{"compound": "interstitial O near the interface of SiO2 on the polar faces of 4H-SiC", "system": "5.0 Å into the amorphous SiO2 from interface 2, the C face, (000-1), of 4H-SiC against SiO2, bonded to 2 Si at charge 0, bonded to 2 Si at charge -2", "method": "DFT-HSE06", "remark": "one site in one model; the defect moves or rebonds away from this site; its depth differs with its charge", "net spin moment, q = -2 [μB]": 0.00, "length of the shortest bond formed by the O atom, with Si, charge state -2 [Å]": 1.609, "IAO-based partial atomic charge on O at total charge -2 [e]": -0.90}
{"compound": "an N dangling bond (backed by two Si) with added H near the interface of Si3N4 on the polar faces of GaN", "system": "3.3 Å into the amorphous Si3N4 from interface 1, the Ga face, (0001), of GaN against Si3N4", "method": "DFT-HSE06", "remark": "one site in one model", "net spin moment, q = 0 [μB]": 0.00}